| Crystal | Space group | Theory | V/N [Å3/atom] |
|---|---|---|---|
| AlB3Sb2As2 | Cm, monoclinic | PBEsol | 18 |
| V2MoCr | Fm-3m, cubic | r2SCAN | 13 |